{"compound": "wurtzite gallium nitride", "system": "Ca_Ga–Sc_Ga complex, charge +1, spin 1, about Cs symmetry, nucleus: Sc with 4 N at 2.02 to 2.08 Å, part of the defect, 4.84 Å from the atom with the most spin", "method": "HSE06", "remark": "transition-metal guests' couplings missed their lab check", "⁴⁵Sc isotropic hfc constant [MHz]": -0.19, "axial anisotropic part b of the scandium-45 hyperfine tensor (A∥ = a + 2b) [MHz]": -0.09}
{"compound": "HfO2", "space_group": "Pca21", "system": "Mg on Hf's site next to Sc on Hf's site, charge 0, spin 1/2, about C1 symmetry, nucleus: Sc with 6 O at 2.02 to 2.26 Å, part of the defect, 4.17 Å from the atom with the most spin", "method": "PBEsol on HSE06 geometries", "remark": "transition-metal guests' couplings missed their lab check; a lower, rearranged state exists; the electron may be partly the host's own", "⁴⁵Sc isotropic hfc constant [MHz]": -1.57, "axial anisotropic part b of the scandium-45 hyperfine tensor (A∥ = a + 2b) [MHz]": 0.77}
{"compound": "HZO", "space_group": "Pc, no. 7", "system": "Sc_Hf–Y_Hf complex, polar orthorhombic phase, Hf and Zr in alternate (001) planes, charge -1, spin 1/2, about C1 symmetry, nucleus: Sc with 7 O at 2.05 to 2.32 Å, part of the defect, 2.05 Å from the atom with the most spin", "method": "DD-PBE0 on HSE06 geometries", "remark": "transition-metal guests' couplings missed their lab check; this charge is never the stable one", "⁴⁵Sc isotropic hfc constant [MHz]": -18.0, "axial anisotropic part b of the scandium-45 hyperfine tensor (A∥ = a + 2b) [MHz]": 0.55}
{"compound": "monoclinic zirconia", "system": "F_O–Sc_Zr complex, charge +1, spin 1/2, on the O site with 3 Zr at a mean 2.09 Å, about C1 symmetry, nucleus: Sc with 6 O at 2.08 to 2.22 Å and 1 F at 2.19 Å, part of the defect, 2.16 Å from the atom with the most spin", "method": "r2SCAN on HSE06 geometries", "remark": "transition-metal guests' couplings missed their lab check", "⁴⁵Sc isotropic hfc constant [MHz]": -12.8, "axial anisotropic part b of the scandium-45 hyperfine tensor (A∥ = a + 2b) [MHz]": -0.21}